First-principles data

We ran harmonic phonons in HSE06 (as a correction to r²SCAN's) on K2NaGaP2 in Ibam and found that its lowest zone-center optical phonon frequency (HSE06, imaginary shown as negative) is 80 1/cm, its highest Γ-point phonon frequency without LO-TO splitting (HSE06) is 292 1/cm, its lowest phonon frequency at cell-doubling wavevectors (HSE06, negative if imaginary) is 39 1/cm, its largest imaginary phonon frequency (HSE06, given as negative, 0 if none) is 0 1/cm, its maximum phonon frequency (HSE06) is 320 1/cm and its ⟨ωph⟩ (HSE06) is 165 1/cm.